tetragonal barium molybdate / DFT-r2SCAN / mean electron mass 3.26 m_e
monoclinic NaSbSe$_2$ (space group C2/c) / r2SCAN+rVV10 / mean electron mass 0.27 m_e
rhombohedral sodium gallate (space group R-3m) / DFT-r2SCAN / mean electron mass 0.33 m_e
tetragonal scandium oxybromide (space group P4/nmm) / r2SCAN+D4 / mean electron mass 2.63 m_e